DFT results

C8H20N2O9 (space group C2/c); hybrid DFT (HSE06); calculated E_gap: 5.19 eV
Sr2NiIrGe2 (space group Ibam); r²SCAN+rVV10; Sr-4d N(EF) per eV per Sr atom: 0.41; Ni-3d N(EF) per eV per Ni atom: 0.54; Ir-5d N(EF) per eV per Ir atom: 0.31; Ge-4s N(EF) per eV per Ge atom: 0.043; Ge-4p N(EF) per eV per Ge atom: 0.29
YNiIr2B (space group P4/mmm); DFT (r2SCAN); DOS at EF: 0.15 per eV per atom
CsAgVBr6 (space group C2); r²SCAN+U+rVV10; calculated Eg^dir: 0.58 eV
La3SbO7 (space group Cmcm); DFT (r2SCAN); a-axis hole effective mass: 1.1 m₀; effective hole mass along the crystallographic c axis: 5.2 m₀; hole effective mass along b: 5.2 m₀
NaCu2CmF8 (space group I422); DFT (r2SCAN); effective density of states for holes at T = 300 K: 6.7e+20 cm⁻³; E(VB) − E(VB−1) in the spin channel of the valence-band maximum: 0.10 eV; absolute energy difference between the majority- and minority-spin VBMs: 0.52 eV
NaPbYO3 (space group P21/m); r²SCAN+rVV10; average Bader volume of Na: 9.2 Å³; average Bader volume of Pb: 22.8 Å³; average Bader volume of Y: 12.5 Å³; average Bader volume of O: 16.5 Å³
orthorhombic perovskite LaGaO3; DFT (r2SCAN); electric field gradient (EFG) Vzz at lanthanum nuclei: -10.7 ×10²¹ V/m²; quadrupole asymmetry parameter for lanthanum: 0.11; La quadrupolar coupling constant CQ (absolute value): 53.1 MHz; maximum lanthanum nuclear quadrupole resonance (NQR) frequency: 11.4 MHz; electric field gradient (EFG) Vzz at gallium nuclei: -0.46 ×10²¹ V/m²; quadrupole asymmetry parameter for gallium: 0.24
Cd2As2PI (space group C2/c); r²SCAN+rVV10; number of electrons in occupied 4d states per Cd atom: 10; occupied Cd 4d band center relative to the valence band maximum: -8.58 eV; number of electrons in occupied 4s states per As atom: 1.7; occupied As 4s band center relative to the valence band maximum: -10.63 eV; number of electrons in occupied 4p states per As atom: 3.7; number of electrons in occupied 3p states per P atom: 3.8
pyrargyrite Ag3SbS3 (space group R3c); r²SCAN+rVV10; B0: 36 GPa
ScBC (space group P63/mmc); DFT (r2SCAN); electric field gradient (EFG) Vzz at scandium nuclei: 0.67 ×10²¹ V/m²; quadrupole asymmetry parameter for scandium: 0.00; Sc quadrupolar coupling constant CQ (absolute value): 3.54 MHz; maximum scandium nuclear quadrupole resonance (NQR) frequency: 0.759 MHz; electric field gradient (EFG) Vzz at boron nuclei: -0.29 ×10²¹ V/m²; quadrupole asymmetry parameter for boron: 0.00
Ca4MgB3N6 (space group Im-3m); DFT (r2SCAN); ε2^inter(0.5 eV): 13; ε2^inter(0.75 eV): 8.3; ε2^inter(1 eV): 2.3; ε2^inter(1.25 eV): 1.4; ε2^inter(1.5 eV): 1.0; ε2^inter(2 eV): 0.31